Computed values

Task: estimate the r2SCAN result for Ga3Al2N4P in R3m (+0.5% biaxial strain in the (10-10) plane).
Answer: near-Fermi-level density of states (DOS, window half-width ≈ 0.2 eV) 0.064 states/eV per atom, energy relative to the unstrained structure 0.588 meV per atom and average in-plane normal stress (+ tensile, − compressive) 1.595 GPa

Task: estimate the r2SCAN result for RuSbAs in Pmn21 (on the lattice of NiSbAs).
Answer: near-Fermi-level density of states (DOS, window half-width ≈ 0.2 eV) 0.688 states/eV per atom

Q: What does AM05 give for BaLaCuO4 in I4mm (+3% biaxial strain in the (001) plane, other dimensions held)?
A: The near-Fermi-level density of states (DOS, window half-width ≈ 0.2 eV) is 0.267 states/eV per atom.

Q: What does r2SCAN give for Nb2Ag in I4/mcm (on the lattice of Nb2Pd) (remark: doubtful: the average over energy may be far from the value at the Fermi level itself, and can even change the other way)?
A: The near-Fermi-level density of states (DOS, window half-width ≈ 0.2 eV) is 1.040 states/eV per atom.

Q: What does TASK give for TiS in P-62m?
A: The near-Fermi-level density of states (DOS, window half-width ≈ 0.2 eV) is 0.573 states/eV per atom.

Q: What does PBEsol give for SrMg2Sn2 in I4/mmm?
A: The near-Fermi-level density of states (DOS, window half-width ≈ 0.2 eV) is 0.390 states/eV per atom, the VRH shear modulus G is 15.67 GPa, the isotropic Young's modulus in the Voigt–Reuss–Hill (VRH) scheme is 41.74 GPa, the elastic constant C11 is 69.94 GPa, the elastic constant C12 is 20.38 GPa and the elastic constant C13 is 30.03 GPa.

Task: estimate the TPSS result for Al4Sn in I4/m.
Answer: near-Fermi-level density of states (DOS, window half-width ≈ 0.2 eV) 0.432 states/eV per atom

Q: What does PBEsol give for WP in I41md?
A: The near-Fermi-level density of states (DOS, window half-width ≈ 0.2 eV) is 0.529 states/eV per atom, the ⟨v_F⟩ is 4.817 10⁵ m/s, the free-carrier plasma energy averaged over all directions is 5.079 eV, the in-plane Drude plasma frequency is 4.933 eV, the ħω_p,c is 5.360 eV and the orientation-averaged ρλ product is 10.26 10⁻¹⁶ Ω m².

Task: estimate the v2-sregTM result for ReWS3Se in P3m1.
Answer: near-Fermi-level density of states (DOS, window half-width ≈ 0.2 eV) 0.496 states/eV per atom

Task: estimate the LDA result for CaAgCuSi2 in I-4m2 (at 4.5 GPa).
Answer: near-Fermi-level density of states (DOS, window half-width ≈ 0.2 eV) 0.259 states/eV per atom

Task: estimate the v2-sregTM result for Y2AgGa in P4/mmm (on the lattice of Y2CuGa).
Answer: near-Fermi-level density of states (DOS, window half-width ≈ 0.2 eV) 0.664 states/eV per atom and ⟨v_F⟩ 3.529 10⁵ m/s

Task: estimate the PBEsol result for Ti4W in I4/m.
Answer: near-Fermi-level density of states (DOS, window half-width ≈ 0.2 eV) 1.592 states/eV per atom, VRH shear modulus G 48.36 GPa, isotropic Young's modulus in the Voigt–Reuss–Hill (VRH) scheme 129.2 GPa, elastic constant C11 179.0 GPa, elastic constant C12 105.0 GPa and elastic constant C13 96.09 GPa

Q: What does PBEsol give for LuPb in Cmcm (on the lattice of ScPb)?
A: The near-Fermi-level density of states (DOS, window half-width ≈ 0.2 eV) is 0.501 states/eV per atom and the ⟨v_F⟩ is 5.219 10⁵ m/s.

Task: estimate the r2SCAN result for ScLaZnIn in F-43m.
Answer: near-Fermi-level density of states (DOS, window half-width ≈ 0.2 eV) 0.795 states/eV per atom, ⟨v_F⟩ 3.208 10⁵ m/s, free-carrier plasma energy averaged over all directions 3.280 eV and orientation-averaged ρλ product 18.14 10⁻¹⁶ Ω m²

Q: What does r2SCAN give for kotulskite (PdTe)?
A: The near-Fermi-level density of states (DOS, window half-width ≈ 0.2 eV) is 0.515 states/eV per atom, the ⟨v_F⟩ is 5.793 10⁵ m/s, the free-carrier plasma energy averaged over all directions is 5.578 eV, the in-plane Drude plasma frequency is 5.047 eV, the ħω_p,c is 6.512 eV and the orientation-averaged ρλ product is 10.50 10⁻¹⁶ Ω m².

Task: estimate the LDA result for NiAl2 in Immm.
Answer: near-Fermi-level density of states (DOS, window half-width ≈ 0.2 eV) 0.264 states/eV per atom and ⟨v_F⟩ 7.778 10⁵ m/s

Task: estimate the WC result for Mg2YAu2 in I4/mmm.
Answer: near-Fermi-level density of states (DOS, window half-width ≈ 0.2 eV) 0.532 states/eV per atom

Q: What does WC give for SrIrGe2 in R-3m?
A: The near-Fermi-level density of states (DOS, window half-width ≈ 0.2 eV) is 0.590 states/eV per atom and the ⟨v_F⟩ is 4.146 10⁵ m/s.

Q: What does vdW-DF-cx give for Au2CuSn in R3m?
A: The near-Fermi-level density of states (DOS, window half-width ≈ 0.2 eV) is 0.350 states/eV per atom and the ⟨v_F⟩ is 9.585 10⁵ m/s.

Task: estimate the r2SCAN result for Ti3S3Se2Te in R3 (+2.4% uniaxial strain along [0001]).
Answer: near-Fermi-level density of states (DOS, window half-width ≈ 0.2 eV) 0.274 states/eV per atom

Q: What does HSE06 give for NbF4 in I4/mmm (+2% uniaxial strain along [100], other dimensions held)?
A: The near-Fermi-level density of states (DOS, window half-width ≈ 0.2 eV) is 0.252 states/eV per atom.

Task: estimate the r2SCAN+SOC result for MoNi5 in Cmmm (at 2 GPa).
Answer: near-Fermi-level density of states (DOS, window half-width ≈ 0.2 eV) 0.868 states/eV per atom

Task: estimate the PBEsol result for BeZnSnPbSb4 in I-4.
Answer: near-Fermi-level density of states (DOS, window half-width ≈ 0.2 eV) 0.124 states/eV per atom

Task: estimate the LDA result for Ti3Cu2 in I4/mmm (at 2 GPa).
Answer: near-Fermi-level density of states (DOS, window half-width ≈ 0.2 eV) 0.978 states/eV per atom